r2SCAN+rVV10 gives BaPd2Se4 (barium palladium selenide) (P2_1/m) an average Bader charge of Ba of 1.48 e, an average Bader charge of Pd of 0.15 e and an average Bader charge of Se of -0.45 e.
r2SCAN gives Ho2Be2GeO7 (P-421m) an average Bader charge of Ho of 2.25 e, an average Bader charge of Be of 1.75 e, an average Bader charge of Ge of 2.49 e and an average Bader charge of O of -1.50 e.
r2SCAN predicts that FeZnAl2 (P4/mmm) has an average Bader charge of Fe of -2.08 e, an average Bader charge of Zn of -0.84 e and an average Bader charge of Al of 1.46 e.
r2SCAN predicts that intermetallic ScCu5Ga7 (Imm2) has an average Bader charge of Sc of 1.51 e, an average Bader charge of Cu of -0.25 e and an average Bader charge of Ga of -0.04 e.